DFT results

monoclinic Sr$_2$BN$_2$I [P2$_1$/m] by DFT-r2SCAN → crystal density 3.91 g/cm^3, ΔE vs. competing phases -17 meV/atom, energy of cohesion 4.93 eV atom⁻¹; vs measured: Sr2BN2I (monoclinic): density = 3.936 g/cm³ (calculated from X-ray cell)
hexagonal NbS$_2$ [P$\bar{6}$m2] by rev-vdW-DF2 → atomic volume 19.1 Å³ per atom
Hf5Ge3 [P63/mcm] by DFT-PBEsol → crystal density 12.41 g/cm^3, N(E$_F$) 0.39 per eV per atom
monoclinic La$_4$AgTe$_3$(10$\bar{1}$) surface [P2/c] by DFT-r2SCAN → surface energy per unit area 0.51 J/m²
PbPo [Fm-3m] by DFT-r2SCAN → high-frequency dielectric constant ε$_∞$ (r2SCAN) 34.84
monoclinic La$_3$RhIr(100) surface [C2/m] by DFT-r2SCAN → surface energy per unit area 0.76 J/m²
In7AlAs8S32 [I-4] by HSEsol → net spin moment 0.00 Bohr magnetons per atom
monoclinic ordered Sr$_{0.8}$Ca$_{0.2}$O [C2/m] by DFT-HSE06 → calculated band gap 4.86 eV